hybrid DFT (HSE06) run on monoclinic CaBiO3 (space group No. 14) finished: calculated band gap = 1.58 eV
DFT (r2SCAN) run on cubic LiMgSn (space group No. 216) finished: rigidity modulus = 8 GPa, E = 22 GPa